First-principles data

## AgF₆FeK₂ (space group Fm3̄m, no. 225), under uniaxial strain of -2% in the [111] direction
PBE+U results
remark: not the ground state; doubtful
direction-averaged hole mass mh (harmonic mean): 1.683 mₑ

## ordered Ba₀.₅Sr₀.₅TiO₃ (space group P4mm, no. 99), +3% biaxial strain in (001), no Poisson relaxation
rSCAN results
direction-averaged hole mass mh (harmonic mean): 1.249 mₑ
energy difference ΔE with respect to the unstrained lattice: 26.54 meV/atom
half-trace of the in-plane stress tensor (compression negative): 11.14 GPa

## NbO₆Pb₂Sc (space group Pmm2, no. 25)
PBE results
remark: doubtful
direction-averaged hole mass mh (harmonic mean): 0.574 mₑ

## CsCl-type AuCs, at a pressure of 1 GPa
r2SCAN results
direction-averaged hole mass mh (harmonic mean): 0.174 mₑ

## La₂LuO₆Sc (space group Pm, no. 6)
PBEsol results
remark: doubtful
direction-averaged hole mass mh (harmonic mean): 2.529 mₑ

## 10H-ZnS (space group P63mc), -1.5% uniaxial strain along [11-20]
PBEsol results
direction-averaged hole mass mh (harmonic mean): 0.420 mₑ
observed: unstrained ZnS (phase not stated): hole mass 0.59 m_e

## In4Te5S (space group Cm)
PBEsol results
remark: doubtful
direction-averaged hole mass mh (harmonic mean): 0.536 mₑ

## PbZnSe2 (space group Cm)
LDA results
direction-averaged hole mass mh (harmonic mean): 0.251 mₑ

## BaSrZrSnO6 (space group P4/nmm)
PBEsol results
remark: doubtful
direction-averaged hole mass mh (harmonic mean): 1.196 mₑ

## SiO2 (space group P6422), +3% uniaxial strain along [1-100]
r2SCAN results
remark: doubtful
direction-averaged hole mass mh (harmonic mean): 2.528 mₑ
energy difference ΔE with respect to the unstrained lattice: 5.206 meV/atom

## Li2TaNbO6 (space group Pmm2)
PBE results
remark: doubtful
direction-averaged hole mass mh (harmonic mean): 1.753 mₑ

## Li3PS4 (space group I-42m), +1.5% biaxial strain in the (110) plane, other dimensions held
GLLB-SC results
remark: doubtful
direction-averaged hole mass mh (harmonic mean): 1.740 mₑ

## BaHfO₆SnSr (space group Pmmm, no. 47), under uniaxial strain of +0.8% in the [010] direction
PBEsol results
remark: doubtful
direction-averaged hole mass mh (harmonic mean): 1.140 mₑ

## LaS₃Sc (space group Pnma, no. 62)
PBE results
direction-averaged hole mass mh (harmonic mean): 0.443 mₑ

## ordered PbS₀.₂₅Se₀.₇₅ (space group Imma, no. 74)
PBE results
remark: doubtful: the gap is so narrow that the bands may be inverted
direction-averaged hole mass mh (harmonic mean): 0.103 mₑ

## Na2TaNbO6 (space group R3), +1.5% biaxial strain in the (0001) plane
r2SCAN results
remark: doubtful
direction-averaged hole mass mh (harmonic mean): 2.836 mₑ

## La₃NbO₁₄TaY₃ (space group P1, no. 1)
PBEsol results
direction-averaged hole mass mh (harmonic mean): 1.883 mₑ

## Ag₄KO₄Sc (space group I4̄m2, no. 119)
mBJ results
direction-averaged hole mass mh (harmonic mean): 2.111 mₑ

## N₂OSiTi (space group Cc, no. 9)
LDA results
direction-averaged hole mass mh (harmonic mean): 2.127 mₑ

## CaH₁₂I₂O₆ (space group P321, no. 150), same cell size and shape as CaH₁₂O₆Br₂
AM05 results
remark: doubtful
direction-averaged hole mass mh (harmonic mean): 0.774 mₑ

## CdPbTe₂ (space group P3m1, no. 156)
WC results
direction-averaged hole mass mh (harmonic mean): 0.424 mₑ

## Ca₃F₈Zn (space group Cmmm, no. 65), biaxially strained by -2.4% in the (100) plane
PBE+U results
direction-averaged hole mass mh (harmonic mean): 5.438 mₑ

## Ba₂O₆SnTi (space group Amm2, no. 38), under uniaxial strain of +2.4% in the [001] direction
PBEsol results
remark: doubtful
direction-averaged hole mass mh (harmonic mean): 1.095 mₑ

## Cs₂I₆InK (space group Fm3̄m, no. 225), biaxially strained by -2.4% in the (001) plane
PBEsol results
remark: doubtful
direction-averaged hole mass mh (harmonic mean): 0.993 mₑ

## Cs₅I₆Rb (space group P3̄m1, no. 164)
PBE+D3(BJ) results
direction-averaged hole mass mh (harmonic mean): 1.305 mₑ

## Cs2PbSnCl6 (space group P4/m), -2% uniaxial strain along [110]
PBE results
direction-averaged hole mass mh (harmonic mean): 0.225 mₑ
energy difference ΔE with respect to the unstrained lattice: 1.524 meV/atom
tension-positive uniaxial stress: -0.674 GPa

## Al₃As₂P (space group P3m1, no. 156)
PBE results
direction-averaged hole mass mh (harmonic mean): 0.263 mₑ
G_Hill: 42.20 GPa
polycrystalline Young's modulus (Hill): 105.9 GPa
C11: 135.9 GPa
C12: 44.13 GPa

## HfSnGeSi3N8 (space group Pm), at 4.5 GPa
PBE results
remark: doubtful
direction-averaged hole mass mh (harmonic mean): 1.505 mₑ

## BiITe, nanosheet
r2SCAN results
direction-averaged hole mass mh (harmonic mean): 0.767 mₑ
average in-plane Young's modulus of the sheet: 27.89 N/m

## ordered Ca₀.₅Sr₀.₅TiO₃ (space group Pmm2, no. 25), -1.5% biaxial strain in (001), no Poisson relaxation
PBE results
remark: doubtful
direction-averaged hole mass mh (harmonic mean): 1.317 mₑ

## CSn (space group R3m, no. 160), biaxially strained by -1.5% in the (0001) plane
r2SCAN results
direction-averaged hole mass mh (harmonic mean): 0.219 mₑ

## ordered Mg₀.₅Zn₀.₅SiN₂ (space group Pc, no. 7), uniaxial strain ∥ [010]: +2.4%, transverse dimensions constant
vdW-DF2 results
direction-averaged hole mass mh (harmonic mean): 1.206 mₑ